Calculated properties

ωB97M-V//ωB97X-D3(BJ) gives the gas-phase dissociation AlMe2(StBu)⁺ → AlMe2 + StBu⁺ (rearranged) (remark: not checked against measurements) a dissociation energy at 0 K of 2.12 eV. ωB97M-V//ωB97X-D3(BJ) predicts that the gas-phase dissociation nPrNH2⁺ → nPr⁺ (rearranged) + NH2 (parent molecule: propylamine) (remark: not checked against measurements) has a dissociation energy at 0 K of 2.06 eV. ωB97M-V//ωB97X-D3(BJ) predicts that the Cl⁻ + MoF4 dissociation channel of isolated MoF4Cl⁻ (remark: not checked against measurements) has a dissociation energy at 0 K of 2.68 eV. ωB97M-V//ωB97X-D3(BJ) gives the gas-phase dissociation TiCpCl⁺ → TiCp + Cl⁺ (remark: not checked against measurements; a ground state's spin is unsure) a dissociation energy at 0 K of 11.72 eV. ωB97M-V//ωB97X-D3(BJ) predicts that the gas-phase dissociation Pt(MeCp)⁻ (rearranged) → Pt⁻ + MeCp (remark: not checked against measurements) has a dissociation energy at 0 K of 2.04 eV. ωB97M-V//ωB97X-D3(BJ) predicts that the gas-phase dissociation ZnMe(SiMe3)⁺ → Zn(SiMe3)⁺ + CH3 (remark: not checked against measurements) has a dissociation energy at 0 K of 1.14 eV. ωB97M-V//ωB97X-D3(BJ) predicts that the gas-phase dissociation InMeCl2⁻ → InMeCl + Cl⁻ (remark: not checked against measurements) has a dissociation energy at 0 K of 1.99 eV. ωB97M-V//ωB97X-D3(BJ) predicts that the Cl⁻ + WCl5 dissociation channel of isolated WCl6⁻ (remark: not checked against measurements) has a dissociation energy at 0 K of 2.72 eV. ωB97M-V//ωB97X-D3(BJ) predicts that the gas-phase dissociation MoO2(NMe2)⁻ → MoO2⁻ + NMe2 (remark: not checked against measurements) has a dissociation energy at 0 K of 3.36 eV. ωB97M-V//ωB97X-D3(BJ) predicts that the reaction CHI⁺(g) → CH(g) + I⁺(g) (remark: not checked against measurements) has a dissociation energy at 0 K of 4.30 eV. ωB97M-V//ωB97X-D3(BJ) gives the reaction TaCl2I⁺(g) → TaCl2(g) + I⁺(g) (remark: not checked against measurements; includes a large, rough spin-orbit shift; a ground state's spin is unsure) a dissociation energy at 0 K of 6.18 eV. ωB97M-V//ωB97X-D3(BJ) gives the gas-phase dissociation iBu⁻ → iPr⁻ + CH2 (parent molecule: isobutyl radical) (remark: not checked against measurements) a dissociation energy at 0 K of 4.45 eV. ωB97M-V//ωB97X-D3(BJ) predicts that the gas-phase dissociation ZnCl(O2CH)⁺ (rearranged) → ZnCl + O2CH⁺ (rearranged) (remark: not checked against measurements) has a dissociation energy at 0 K of 1.14 eV. ωB97M-V//ωB97X-D3(BJ) gives the gas-phase dissociation BMeBr⁺ → BMe + Br⁺ (remark: not checked against measurements) a dissociation energy at 0 K of 8.34 eV. ωB97M-V//ωB97X-D3(BJ) predicts that the gas-phase dissociation GaEt2⁺ → GaEt⁺ + C2H5 (remark: not checked against measurements) has a dissociation energy at 0 K of 2.82 eV. ωB97M-V//ωB97X-D3(BJ) gives Mo(PF3)4⁻(g) → Mo(PF3)3(g) + PF3⁻(g) (remark: not checked against measurements) a dissociation energy at 0 K of 4.05 eV. ωB97M-V//ωB97X-D3(BJ) predicts that the dissociation of gas-phase MoOCl(NH2)⁺ into MoO(NH2)⁺ and Cl (remark: not checked against measurements) has a dissociation energy at 0 K of 3.83 eV. ωB97M-V//ωB97X-D3(BJ) predicts that the gas-phase dissociation Hf(OEt)4⁺ → Hf(OEt)3 + OEt⁺ (rearranged) (remark: not checked against measurements) has a dissociation energy at 0 K of 2.53 eV. ωB97M-V//ωB97X-D3(BJ) predicts that the Cl⁻ + SnCl2(NC4H8) dissociation channel of isolated SnCl3(NC4H8)⁻ (ligand: pyrrolidino) (remark: not checked against measurements) has a dissociation energy at 0 K of 1.59 eV. ωB97M-V//ωB97X-D3(BJ) gives the gas-phase dissociation GeMe3(SiMe3)⁺ → GeMe3⁺ + SiMe3 (remark: not checked against measurements) a dissociation energy at 0 K of 1.77 eV. ωB97M-V//ωB97X-D3(BJ) gives the gas-phase dissociation AlMe2(SMe)⁺ → AlMe2⁺ + SMe (remark: not checked against measurements) a dissociation energy at 0 K of 1.44 eV. ωB97M-V//ωB97X-D3(BJ) predicts that the gas-phase dissociation GaH2(SMe)⁺ → GaH(SMe) + H⁺ (remark: not checked against measurements) has a dissociation energy at 0 K of 7.98 eV. ωB97M-V//ωB97X-D3(BJ) gives H atom loss from gas-phase RhH(CO)⁻ to give Rh(CO)⁻ (remark: not checked against measurements; unsure, as CCSD(T) disagrees) a dissociation energy at 0 K of 3.05 eV. ωB97M-V//ωB97X-D3(BJ) gives the gas-phase dissociation Ru(C2H4)⁻ → Ru⁻ + C2H4 (remark: not checked against measurements; spin-contaminated; an atom's spin-orbit lowering may be too small) a dissociation energy at 0 K of 0.99 eV.